DFT results

| compound | system | functional | remark | base-10 logarithm of the per-site net rate in s⁻¹ at 250 °C, assuming no competing reactions | base-10 logarithm of the per-site net rate in s⁻¹ at 400 °C, assuming no competing reactions | base-10 logarithm of the per-site net rate in s⁻¹ at 550 °C, assuming no competing reactions |
|---|---|---|---|---|---|---|
| amorphous SiO2 with 4.1 OH per nm² | reaction [C2H5O]* + MoCl5 → Cl* + [C2H5O]MoCl4 at a full inhibitor layer of ethanol (bound by EtOH + OH* → C2H5O* + H2O; 3.4 per nm²), less one molecule per cell,, 1.45 nm² cell, gas at 10 Pa | transition-state theory on rev-vdW-DF2//r²SCAN+rVV10 | not checked against measurements; one patch of a glass that a learned potential made; the slab has a lower form; with estimated vibrations | -5.4 | -4.3 | -3.6 |